Calculated properties

LDA on rescaled PBEsol geometries run on CoSi2, type A step (close-packed edge, {100}-type riser) between (111) terraces, cubic fluorite, unreconstructed, terrace termination: full Si-Co-Si layer, step height: one layer, vicinal plane: (335), terrace width: 11.9 Å, edge: second lowest in PBEsol energy at midpoint μ, least coordinated edge atom: Si (CN 5), edge composition: stoichiometric (remark: the same calculation in r2SCAN+rVV10 missed its lab check) finished: E_step per period along the step = 1278 meV, step energy per unit length = 341.7 meV/Å
r2SCAN+rVV10 on rescaled PBEsol geometries run on TiN (Fm-3m), B step (close-packed, with a triangular microfacet) on the N-ended (111) surface, unreconstructed, one layer high, from the vicinal (331) surface with terraces 6.0 Å wide, lowest-energy edge termination in PBEsol at midway chemical potentials, whose least coordinated atom is N with 3 neighbours, with 0.67 fewer N atoms per period than the crystal and its terraces would have (remark: this method missed its lab check; the unreconstructed terrace may be unstable against steps) finished: E_step per period (μ halfway between the pure-element limits) = -47 meV, step energy per unit length at chemical potentials midway between the pure-element limits = -15.6 meV/Å, E_step per period (Ti-rich, μ_Ti = μ of pure Ti) = -1411 meV, E_step per period (N-rich, μ_N = μ of pure N) = 1317 meV
RPBE on rescaled PBEsol geometries run on NiSi2, B step edge (close-packed, triangular microfacet) on the (111) face, fluorite structure, unreconstructed, terrace ending in a whole Si-Ni-Si layer, one layer high, from the vicinal (331) surface with terraces 7.7 Å wide, second lowest-energy edge termination in PBEsol at midway chemical potentials, whose least coordinated atom is Ni with 4 neighbours, with 1 fewer Si atom per period than the crystal and its terraces would have (remark: the same calculation in r2SCAN+rVV10 missed its lab check) finished: E_step per period (μ halfway between the pure-element limits) = 496 meV, step energy per unit length at chemical potentials midway between the pure-element limits = 128.2 meV/Å, E_step per period (Ni-rich, μ_Ni = μ of pure Ni) = 262 meV, E_step per period (Si-rich, μ_Si = μ of pure Si) = 731 meV
RPBE on rescaled PBEsol geometries run on cubic NiAl (Pm-3m, cubic), step (edge ∥ [010]) on the (100) surface (Al termination), single-height step on vicinal (401) with 11.4 Å wide terraces, no reconstruction, PBEsol lowest-energy edge at midpoint chemical potentials, minimum coordination number 8 at Al, Al-deficient by 0.5 atoms per repeat unit with respect to the bulk and terraces (remark: the same calculation in r2SCAN+rVV10 missed its lab check; the unreconstructed terrace may be unstable against steps) finished: E_step per period (μ halfway between the pure-element limits) = -86 meV, step energy per unit length at chemical potentials midway between the pure-element limits = -29.7 meV/Å, E_step per period (Ni-rich, μ_Ni = μ of pure Ni) = -409 meV, E_step per period (Al-rich, μ_Al = μ of pure Al) = 236 meV
LDA on rescaled PBEsol geometries run on cubic RuAl (Pm-3m, cubic), step (edge ∥ [010]) on the (100) surface (Al termination), one-layer step without reconstruction, taken from a (201) vicinal with 6.0 Å terraces, most stable PBEsol edge at the centre of the chemical potential window, lowest coordination at Al (CN 6), 0.5 more Al per period along the step than bulk and terraces account for (remark: the same calculation in r2SCAN+rVV10 missed its lab check) finished: E_step per period (μ halfway between the pure-element limits) = 961 meV, step energy per unit length at chemical potentials midway between the pure-element limits = 324.7 meV/Å, E_step per period (Ru-rich, μ_Ru = μ of pure Ru) = 1275 meV, E_step per period (Al-rich, μ_Al = μ of pure Al) = 647 meV
LDA on rescaled PBEsol geometries run on cubic W (Im-3m, cubic), surface step with line direction [001] on the (110) plane, non-reconstructed (750) vicinal slab, 1 ML step height, 13.4 Å terrace width (remark: the same calculation in r2SCAN+rVV10 missed its lab check) finished: E_step per period along the step = 936 meV, step energy per unit length = 297.8 meV/Å
LDA on rescaled PBEsol geometries run on Ir (Fm-3m), step along [010] on the (100) surface, unreconstructed, one layer high, from the vicinal (301) surface with terraces 5.8 Å wide (remark: the same calculation in r2SCAN+rVV10 missed its lab check) finished: E_step per period along the step = 590 meV, step energy per unit length = 154.3 meV/Å
RPBE on rescaled PBEsol geometries run on hexagonal Ru (P63/mmc, hexagonal), [1-210] step (for a miscut toward (10-10)) on the (10-11) surface, single-height step modelled by the stepped (20-21) surface without reconstruction, terraces 8.5 Å across ending in two closely spaced planes, edge termination most favoured by PBEsol, whose most undercoordinated atom is 8-coordinate Ru (remark: the same calculation in r2SCAN+rVV10 missed its lab check; depends on the convention for the terraces' area, here their perpendicular projection) finished: E_step per period along the step = 249 meV, step energy per unit length = 91.3 meV/Å
r2SCAN+rVV10 on rescaled PBEsol geometries run on MoSi2, step along [001] on the (110) surface, C11b structure, unreconstructed, one layer high, from the vicinal (310) surface with terraces 4.5 Å wide (remark: this method missed its lab check) finished: E_step per period along the step = 1452 meV, step energy per unit length = 185.8 meV/Å
r2SCAN+rVV10 on rescaled PBEsol geometries run on cubic Mo (Im-3m, cubic), surface step with line direction [-111] on the (211) plane, non-reconstructed (312) vicinal slab, 1 ML step height, 6.6 Å terrace width (remark: this method missed its lab check) finished: E_step per period along the step = 195 meV, step energy per unit length = 71.6 meV/Å
LDA on rescaled PBEsol geometries run on cubic Cu (Fm-3m, cubic), loosely packed step along the [11-2] direction on the (111) facet, non-reconstructed (354) vicinal slab, 1 ML step height, 10.1 Å terrace width (remark: the same calculation in r2SCAN+rVV10 missed its lab check) finished: E_step per period along the step = 654 meV, step energy per unit length = 151.4 meV/Å
RPBE on rescaled PBEsol geometries run on WSi2, surface step with line direction [1-10] on the (110) plane, C11b structure, unreconstructed, one layer high, from the vicinal (1 1 -1) surface with terraces 7.8 Å wide, second lowest-energy edge termination in PBEsol at midway chemical potentials, whose least coordinated atom is Si with 5 neighbours, stoichiometric (remark: the same calculation in r2SCAN+rVV10 missed its lab check; the unreconstructed terrace may be unstable against steps) finished: E_step per period along the step = 366 meV, step energy per unit length = 79.8 meV/Å
r2SCAN+rVV10 on rescaled PBEsol geometries run on Al (Fm-3m), B step (close-packed, with a triangular microfacet) on the (111) surface, unreconstructed, one layer high, from the vicinal (331) surface with terraces 5.7 Å wide (remark: this method missed its lab check) finished: E_step per period along the step = 256 meV, step energy per unit length = 91.1 meV/Å
PBEsol run on Rh (Fm-3m), step along [011] on the (100) surface, unreconstructed, one layer high, from the vicinal (3 -1 1) surface with terraces 4.0 Å wide (remark: the same calculation in r2SCAN+rVV10 missed its lab check) finished: E_step per period along the step = 251 meV, step energy per unit length = 93.9 meV/Å